## AuPt2 in P-3m1, No. 164, (01-11) face
r²SCAN results
work function φ: 5.58 eV

## Ga7AgBa2 in P-4m2, No. 115, (111) face
r²SCAN results
work function φ: 3.42 eV

## Be2Ta3 in P4/mbm, No. 127, (210) face
r²SCAN results
work function φ: 4.50 eV

## Th5As4Se in Immm, No. 71, (105) face
r²SCAN results
work function φ: 2.99 eV

## BiAgPd3 in P21/m, No. 11, (100) face
GGA-PBEsol results
work function φ: 4.47 eV

## Zr2Hf in P6/mmm, No. 191, (30-31) face
r²SCAN results
work function φ: 3.28 eV

## RhRe3 in P63/mmc, No. 194, (11-20) face
r²SCAN results
work function φ: 4.62 eV

## Zn3Ho2Ca in P4/mmm, No. 123, (102) face
r²SCAN results
work function φ: 3.34 eV

## MoNb2Ti3 in C2/m, No. 12, (310) face
r²SCAN results
work function φ: 4.46 eV

## AlTi5Sb2 in I4/mcm, No. 140, (101) face
r²SCAN results
work function φ: 3.86 eV

## Sc5SiSe4 in I4/m, No. 87, (310) face
r²SCAN results
work function φ: 3.18 eV

## Ti2ScO5 in C2/c, No. 15, (112) face
r²SCAN results
work function φ: 3.95 eV

## TbAl2Si2 in P-3m1, (10-13) surface
r2SCAN+rVV10 results
work function φ: 4.25 eV

## Zn8Mn in I4/mmm, No. 139, (100) face
r²SCAN results
work function φ: 4.28 eV

## Y6As5 in C2/m, No. 12, (131) face
r²SCAN results
work function φ: 3.37 eV

## Be3Pd2Rh in P4/mmm, No. 123, (110) face
r²SCAN results
work function φ: 4.79 eV